Computed values

MACE-MPA-0 (machine-learned potential) gives AlB2-type VB2 ((0001)-plane biaxial strain: -2%) (remark: without LO-TO splitting) an ω_max(Γ) of 963 cm⁻¹.